First-principles data

## Ga2SiO5 (space group Pnma)
GGA-PBE results
hole effective mass (harmonic mean over directions): 3.084 m_0